| compound | system | functional | computed band gap [eV] |
|---|---|---|---|
| Ra2TeH2 | (101) thin film, thickness ≈ 8 Å, indices referred to the ordered cell, I substituted for the outermost H | HSE12s | 2.79 |